Calculated properties

| crystal | space group | system | measured | functional | remark | result |
|---|---|---|---|---|---|---|
| tetragonal CaCuO2 | P4/mmm | biaxial ε∥ = -1.6%, (110) plane | - | r2SCAN meta-GGA | - | out-of-plane strain ε⊥ for the (110) orientation 0.665 % |
| triclinic NaLi5Cl3Br3 | P1 | - | - | WC | - | me* 0.44 m_0 |
| monoclinic BaAlGaO4 | Cc | - | - | r²SCAN+D4 | - | harmonic average of the effective mass of holes over crystal directions 1.670 m_0; maximum phonon frequency at Γ (simulation cell) 897.7 cm^-1; excess enthalpy over a mechanical mixture of Ama2 BaAl2O4 and Ama2 BaGa2O4 4.117 meV/atom |
| Ni3In2Se2 shandite | - | biaxial ε∥ = -1.5%, (11-20) plane | - | r2SCAN meta-GGA | - | out-of-plane strain ε⊥ for the (11-20) orientation 1.482 % |
| wurtzite MgTe | - | biaxial ε∥ = +1.5%, (0001) plane | - | LAK | - | elastic strain energy 3.326 meV/atom; half-trace of the in-plane stress tensor (compression negative) 1.016 GPa |
| trigonal ZrTi2Se6 | P-3m1 | - | - | r²SCAN+D3(BJ) | without LO-TO splitting | maximum zone-center phonon frequency (no LO-TO splitting) 299 cm^-1 |
| γ-MoC | P-6m2 | (0001) biaxial strain, ε∥ = +2%, ε⊥ = 0 | - | r2SCAN meta-GGA | - | lowest Γ-point phonon frequency excluding acoustic modes (imaginary reported as negative) 479.1 cm^-1 |
| rhombohedral SrSb2SnO6 | R3 | - | - | DFT (PBEsol) | - | formation enthalpy -1.71 eV atom⁻¹ |
| rhombohedral CdHg3S3Te | R3m | - | - | vdW-DF3-opt1 | - | formation enthalpy -0.25 eV atom⁻¹ |
| tetragonal LaOsSi3 | I4mm | biaxial ε∥ = -3%, (001) plane | - | PET-OMat-S (machine-learned potential) | - | lowest Γ-point phonon frequency excluding acoustic modes (imaginary reported as negative) 119.0 cm^-1 |
| orthorhombic TaVN2 | Pmma | - | - | MACE-MPA-0 (machine-learned potential) | - | lowest Γ-point phonon frequency excluding acoustic modes (imaginary reported as negative) 53.80 cm^-1 |
| CdBeZn2S4 | P3m1 | +4.5% shear strain between [1-100] and [0001] | - | HISS+SOC | - | theoretical energy band gap 3.41 eV |
| orthorhombic Mg2TeO5 | Cmcm | - | - | r2SCAN meta-GGA | - | me* 0.46 m_0 |
| monoclinic Cs2RbTlPd2S4 | Cm | - | - | DFT (PBEsol) | - | lowest Γ-point phonon frequency excluding acoustic modes (imaginary reported as negative) 32.93 cm^-1 |
| Na3Ag2AuCl6 | C2/m | - | - | HSE06 hybrid DFT | - | theoretical energy band gap 4.54 eV |
| chalcopyrite LiInSe2 | I-42d | - | LiInSe2 (Pna21): band gap = 2.86 eV | DFT-LDA | - | theoretical energy band gap 1.49 eV |